{"compound": "HfTi5Zr2O2", "space_group": "I4/mmm", "method": "AM05", "remark": "doubtful: it includes the strain energy of another functional's geometry", "formation energy [eV/atom]": -1.10}
{"compound": "Sr2AcYO4I2", "space_group": "Amm2", "method": "revTPSS", "remark": "doubtful: it includes the strain energy of another functional's geometry", "formation energy [eV/atom]": -2.86}